First-principles data

Task: estimate the r2SCAN result for LaPdAg in P-62m.
Answer: bare plasma frequency ωpl 3.54 eV, Fermi velocity vF (rms) 4.51 ×10⁵ m/s, ρ·λ 19.0 ×10⁻¹⁶ Ω m², minimum plasma frequency 3.42 eV, largest principal value of ωp 3.76 eV and resistivity–mean free path product along the best axis 17.3 ×10⁻¹⁶ Ω m²

Task: estimate the r2SCAN result for Ba2Zn4Ga3Si in P-4m2, no. 115.
Answer: PDOS(EF) of barium 5d orbitals per eV per atom of Ba 0.58, PDOS(EF) of zinc 3d orbitals per eV per atom of Zn 0.017, PDOS(EF) of gallium 4s orbitals per eV per atom of Ga 0.061, PDOS(EF) of gallium 4p orbitals per eV per atom of Ga 0.61 and PDOS(EF) of silicon 3p orbitals per eV per atom of Si 0.56